Computed values

## orthorhombic Al<sub>2</sub>Cs<sub>2</sub>As<sub>2</sub>O<sub>7</sub> (Imm2)
DFT-r2SCAN results
number of electrons in occupied 4p states per As atom: 1.8
normalized first moment of the occupied As 4p projected density of states about the VBM: -3.80 eV
number of electrons in occupied 2p states per O atom: 5.1
normalized first moment of the occupied O 2p projected density of states about the VBM: -2.87 eV

## Ca3Ni7Pd2 (R-3m)
DFT-r2SCAN results
m(Pd): 0.10 μB